Formula  Space group  System  Theory  Result
orthorhombic MoAg  Cmmm  uniaxial strain ∥ [001]: +2%, transverse dimensions constant  DFT (PBE)  avg. NN distance rNN 2.663 Å; shortest Mo–neighbor distance in the first coordination shell 2.663 Å; longest Mo bond length in the first coordination shell 3.363 Å
Pb4Hg4S7Se  Cm  on the lattice of Pb4Cd4S7Se  DFT (PBEsol)  avg. NN distance rNN 2.615 Å; avg. NN distance at the Hg site (4 neighbors) 2.564 Å
tetragonal Pb₂NbHfO₆  P4/mmm  -  DFT (PBE)  avg. NN distance rNN 2.219 Å; cell length a 4.125 Å
wurtzite MgTe  -  +3% (101̄0) biaxial strain, out-of-plane dimension fixed  DFT (PBE)  avg. NN distance rNN 2.859 Å; shortest Te–neighbor distance in the first coordination shell 2.859 Å; longest Te bond length in the first coordination shell 2.890 Å
CuAlTe2  -  sheet, +6% uniaxial strain in its plane, at right angles to a shortest lattice vector  DFT (PBEsol)  avg. NN distance rNN 2.646 Å; vertical height h between the lowest and highest atoms 3.334 Å; shortest Al–neighbor distance in the first coordination shell 2.647 Å; longest Al bond length in the first coordination shell 2.950 Å; lateral strain ε_lat (in-plane) 0.146 %
trigonal Ti₃GeO₈  P3m1  +2% (112̄0) biaxial strain, out-of-plane dimension fixed  DFT (PBEsol)  avg. NN distance rNN 1.806 Å; shortest O–neighbor distance in the first coordination shell 1.778 Å; longest O bond length in the first coordination shell 1.839 Å
RuIr3O8  R-3  -2.4% biaxial strain in the (0001) plane, other dimensions held  DFT (PBE)  avg. NN distance rNN 1.965 Å; shortest O–neighbor distance in the first coordination shell 1.965 Å; longest O bond length in the first coordination shell 1.996 Å
monoclinic Na₂MnSnTe₄  Cm  strained +1.8% in shear between [010] and [100]  DFT (PBE)  avg. NN distance rNN 2.940 Å; shortest Te–neighbor distance in the first coordination shell 2.791 Å; longest Te bond length in the first coordination shell 3.434 Å
orthorhombic RuGe₂  Cmce  +2% (001) biaxial strain, out-of-plane dimension fixed  r2SCAN meta-GGA  avg. NN distance rNN 2.565 Å; shortest Ge–neighbor distance in the first coordination shell 2.509 Å; longest Ge bond length in the first coordination shell 3.122 Å
tetragonal TiNbCu₃  I4mm  strained +0.75% in shear between [110] and [001]  DFT (PBEsol)  avg. NN distance rNN 2.545 Å; shortest Cu–neighbor distance in the first coordination shell 2.485 Å; longest Cu bond length in the first coordination shell 3.233 Å
tetragonal CaCuNiP₂  I4̄m2  keeping the CaAgNiP₂ lattice  DFT (PBEsol)  avg. NN distance rNN 2.515 Å; avg. NN distance at the Cu site (4 neighbors) 2.370 Å
monoclinic SiGeN₂O  P2₁  +2% (100) biaxial strain, out-of-plane dimension fixed  DFT (PBEsol)  avg. NN distance rNN 1.708 Å; shortest N–neighbor distance in the first coordination shell 1.744 Å; longest N bond length in the first coordination shell 1.847 Å
trigonal YLuAl₂O₆  P3̄m1  +1.6% (101̄0) biaxial strain, out-of-plane dimension fixed  DFT (PBE)  avg. NN distance rNN 1.963 Å; shortest Y–neighbor distance in the first coordination shell 2.272 Å; longest Y bond length in the first coordination shell 2.282 Å
pyrochlore Y2Hf2O7  Fd-3m  -3% biaxial strain in the (001) plane, other dimensions held  DFT (PBEsol)  avg. NN distance rNN 2.074 Å; shortest Y–neighbor distance in the first coordination shell 2.204 Å; longest Y bond length in the first coordination shell 2.417 Å
orthorhombic Hf₄Si₃Ge  Cmmm  keeping the Ti₄Si₃Ge lattice  DFT-LDA  avg. NN distance rNN 2.592 Å; avg. NN distance at the Hf site (12 neighbors) 2.726 Å
tetragonal NaSbO₂  P4mm  biaxial ε∥ = -1%, (110) plane  DFT (PBEsol)  avg. NN distance rNN 2.135 Å; shortest Sb–neighbor distance in the first coordination shell 2.086 Å; longest Sb bond length in the first coordination shell 2.086 Å